DFT results

InTe [Fm-3m], indium-site platinum, 1 out of 16
functional: vdW-DF-C09
D(E) averaged from about 0.4 eV below to about 0.4 eV above E_F: 0.429 states/eV per atom

Al2VNb [P4/mmm]
functional: mBEEF
D(E) averaged from about 0.4 eV below to about 0.4 eV above E_F: 0.630 states/eV per atom